At the DFT (PBEsol) level, B4 Ir4 Y1 (#86) shows an electronic DOS in a window of about ±0.4 eV centered on the Fermi energy of 0.306 states/eV per atom.

At the r2SCAN meta-GGA level, the point defect Hg_Au (14-fold site) in Ag3 Au3 Mg2 (#71) (1 in 12) shows an electronic DOS in a window of about ±0.4 eV centered on the Fermi energy of 0.272 states/eV per atom.

According to HSE06 hybrid DFT, Ag1 Al1 Au1 Y1 (#216) has an electronic DOS in a window of about ±0.4 eV centered on the Fermi energy of 0.293 states/eV per atom.

At the r2SCAN meta-GGA level, the point defect Ca_Pd in Al2 Pd1 (#225) (12.5% Ca) shows an electronic DOS in a window of about ±0.4 eV centered on the Fermi energy of 0.316 states/eV per atom.

At the optPBE-vdW level, hafnium digermanide (HfGe2) (#15) shows an electronic DOS in a window of about ±0.4 eV centered on the Fermi energy of 0.288 states/eV per atom.

According to BLYP, Mo3Al8 (C2/m) (remark: doubtful: the average over energy may be far from the value at the Fermi level itself, and can even change the other way) has an electronic DOS in a window of about ±0.4 eV centered on the Fermi energy of 0.187 states/eV per atom.

At the SG4 level, a neutral S vacancy (site 6 of 6) in TaMoS3Se (P3m1) (36-atom cell) shows an electronic DOS in a window of about ±0.4 eV centered on the Fermi energy of 0.307 states/eV per atom.

At the DFT-LDA level, the point defect Cu_Ni in Ge2 Ni4 Sc3 Si2 (#71) (25% Cu) shows an electronic DOS in a window of about ±0.4 eV centered on the Fermi energy of 0.509 states/eV per atom.

At the r²SCAN+D3(BJ)-ATM level, Zr substituting for Hf in HfTaV2Ge2 (P4mm) (1 in 4) shows an electronic DOS in a window of about ±0.4 eV centered on the Fermi energy of 0.427 states/eV per atom.

At the DFT (PBEsol) level, the point defect Sb_As (site 2 of 2) in As5 La8 P1 (#82) (20% Sb) shows an electronic DOS in a window of about ±0.4 eV centered on the Fermi energy of 0.796 states/eV per atom.

At the r2SCAN meta-GGA level, the point defect V_Ru^{0} in K2 Nb1 O6 Ru1 (#225) (40-atom cell) (remark: doubtful) shows an electronic DOS in a window of about ±0.4 eV centered on the Fermi energy of 0.480 states/eV per atom.

According to r2SCAN meta-GGA, the point defect Ni_Pt in Au1 Ca2 Pt1 (#38) (1 in 6) has an electronic DOS in a window of about ±0.4 eV centered on the Fermi energy of 0.379 states/eV per atom.

At the HSE06 hybrid DFT level, TaRuRhNi (Pmmm) shows an electronic DOS in a window of about ±0.4 eV centered on the Fermi energy of 0.487 states/eV per atom.

At the DFT (PBEsol) level, Fe10SnSi (C2/m) shows an electronic DOS in a window of about ±0.4 eV centered on the Fermi energy of 0.967 states/eV per atom, a near-E_F spin polarization of -11.64 %, a highest spin magnetic moment among all atomic sites of 2.338 Bohr magnetons and a mixing enthalpy with respect to Cmmm Fe5Sn and Cmmm Fe5Si of 39.66 meV/atom.

According to optB88-vdW, the point defect Ga_Au in Au2 Nb3 (#139) (1 in 10) has an electronic DOS in a window of about ±0.4 eV centered on the Fermi energy of 0.622 states/eV per atom.

According to HSE06 hybrid DFT, the point defect Zr_Mo in Al2 C1 Mo3 (#213) (1 in 12) has an electronic DOS in a window of about ±0.4 eV centered on the Fermi energy of 0.421 states/eV per atom.

According to DFT (PBEsol), the point defect La_Mg^{0} in Ba1 Co1 La1 Mg2 (#123) (30-atom cell) has an electronic DOS in a window of about ±0.4 eV centered on the Fermi energy of 0.791 states/eV per atom.

At the HSE06 hybrid DFT level, the point defect Ti_Nb in As1 Nb4 Ni1 (#124) (1 in 16) shows an electronic DOS in a window of about ±0.4 eV centered on the Fermi energy of 0.580 states/eV per atom.

According to WC, a neutral Sn vacancy in Ag6SnSb (P4/mmm) (32-atom cell) has an electronic DOS in a window of about ±0.4 eV centered on the Fermi energy of 0.297 states/eV per atom.

At the r2SCAN meta-GGA level, S substituting for Se (site 1 of 2) in Sc3SbSe2 (C2/c) (1 in 12) shows an electronic DOS in a window of about ±0.4 eV centered on the Fermi energy of 0.509 states/eV per atom.

At the r2SCAN meta-GGA level, Al substituting for Si in CoPdSi (P4/nmm) (1 in 8) shows an electronic DOS in a window of about ±0.4 eV centered on the Fermi energy of 0.628 states/eV per atom, a near-E_F spin polarization of -61.83 %, a net magnetic moment of the simulation cell (spin only) of 6.284 Bohr magnetons and a highest spin magnetic moment among all atomic sites of 1.184 Bohr magnetons.

At the r2SCAN meta-GGA level, the point defect As_N in La6 N1 O1 Sn2 (#225) (1 in 4) shows an electronic DOS in a window of about ±0.4 eV centered on the Fermi energy of 0.785 states/eV per atom.

At the r2SCAN meta-GGA level, Au substituting for Ni (next to 2 Cr, 2 Fe and 8 Ni) in CrFeNi6 (P4/mmm) (1 in 24) shows an electronic DOS in a window of about ±0.4 eV centered on the Fermi energy of 0.859 states/eV per atom, a near-E_F spin polarization of 12.09 %, a net magnetic moment of the simulation cell (spin only) of 39.12 Bohr magnetons and a highest spin magnetic moment among all atomic sites of 3.230 Bohr magnetons.

At the r²SCAN+D3(BJ) level, Bi1 In2 Sb1 Sn2 (#115) (remark: doubtful) shows an electronic DOS in a window of about ±0.4 eV centered on the Fermi energy of 0.322 states/eV per atom.